DFT results

[B3LYP] Rb2ZrF6 (P-3m1) (remark: the highest of several in any direction): zone-centre longitudinal optic mode frequency = 570 cm^-1
[HSE] orthorhombic Al2W3O12 (remark: the highest of several in any direction): zone-centre longitudinal optic mode frequency = 1075 cm^-1
[r²SCAN] palmierite-type Ba3V2O8 (remark: the highest of several in any direction): zone-centre longitudinal optic mode frequency = 935 cm^-1
[PBE0] Cs2SnI6 (Fm-3m) (remark: the highest of several): zone-centre longitudinal optic mode frequency = 179 cm^-1
[HSE] TiS3 (P21/m) (remark: the highest of several in any direction): zone-centre longitudinal optic mode frequency = 592 cm^-1
[HSEsol] rhombohedral Cs4PbBr6 (remark: the highest of several in any direction): zone-centre longitudinal optic mode frequency = 130 cm^-1
[BLYP] cassiterite (SnO2) (remark: the highest of several in any direction): zone-centre longitudinal optic mode frequency = 651 cm^-1
[revPBE+D3] ilmenite NiTiO3 (R-3) (remark: D3 may have made this false; the highest of several in any direction): zone-centre longitudinal optic mode frequency = 698 cm^-1
[HSE] rocksalt TiN (Fm-3m) (remark: the same as its TO mode, since it is a metal in this method): zone-centre longitudinal optic mode frequency = 550 cm^-1
[HSE] monoclinic Ga2S3 (Cc) (remark: the highest of several in any direction): zone-centre longitudinal optic mode frequency = 437 cm^-1; vs experiment: Ga2S3 (γ, F-43m): zone-centre LO phonon = 10.8 THz (298 K, infrared reflectivity)
[revPBE+D3] scheelite-type SrMoO4 (I41/a) (remark: the highest of several in any direction): zone-centre longitudinal optic mode frequency = 892 cm^-1
[B3LYP] calcite-type FeBO3 (R-3c) (remark: the highest of several in any direction): zone-centre longitudinal optic mode frequency = 1358 cm^-1
[GGA-PBE] monoclinic KPb2Cl5 (P2_1/c) (remark: it relaxed far from the starting structure; the highest of several in any direction): zone-centre longitudinal optic mode frequency = 217 cm^-1
[GGA-PBE] Ta3N5 (Cmcm) (remark: the highest of several in any direction): zone-centre longitudinal optic mode frequency = 917 cm^-1
[LDA] B1 YbTe (remark: the same as its TO mode, since it is a metal in this method): zone-centre longitudinal optic mode frequency = 133 cm^-1; vs experiment: zone-centre LO phonon = 145 cm⁻¹ (IR)
[r2SCANh] layered LiCoO2 (R-3m) (remark: the highest of several in any direction): zone-centre longitudinal optic mode frequency = 727 cm^-1
[PBEsol+U, on the crystal relaxed again in that, with a U of 2.8 eV on Cr] rhombohedral Cr2O3 (R-3c) (remark: the highest of several in any direction): zone-centre longitudinal optic mode frequency = 710 cm^-1
[r2SCAN+D3] orthorhombic GdFeO3 (remark: the highest of several in any direction; with HSE06's ε∞): zone-centre longitudinal optic mode frequency = 673 cm^-1
[r2SCAN+rVV10] zircon-type LuVO4 (remark: the highest of several in any direction): zone-centre longitudinal optic mode frequency = 978 cm^-1
[PBE0] orthorhombic Ag2WO4 (Pnn2) (remark: the highest of several in any direction): zone-centre longitudinal optic mode frequency = 929 cm^-1
[HSE06+D3] rhombohedral Bi2Te3 (R-3m) (remark: the highest of several in any direction): zone-centre longitudinal optic mode frequency = 154 cm^-1
[PBE0] rocksalt LaS (Fm-3m) (remark: the same as its TO mode, since it is a metal in this method): zone-centre longitudinal optic mode frequency = 265 cm^-1
[revPBE+D3] wulfenite (PbMoO4) (I4_1/a) (remark: D3 may have made this false; the highest of several in any direction): zone-centre longitudinal optic mode frequency = 871 cm^-1
[GGA-PBE] RbCoF3 (Pm-3m) (remark: the highest of several): zone-centre longitudinal optic mode frequency = 412 cm^-1